DFT results

An O atom (bonded to 1 In, 1 Ga and 2 Zn; 3.26 Å from the defect) at interstitial H (charge -1; as a hydroxyl; nearest metals Zn at 2.4 Å, Zn at 2.4 Å, In at 2.5 Å, Ga at 2.6 Å and In at 2.6 Å) in InGaZnO₄ (amorphous, quench rate = 270 K/ps) was studied in HSE06 on r²SCAN geometries (remark: such values missed their lab check; a learned potential made the glass; metals trap two of the electrons, and in HSE06 such forms are almost never as stable as charge +1), where its ¹⁷O QCC (C_Q) equals -3.51 MHz.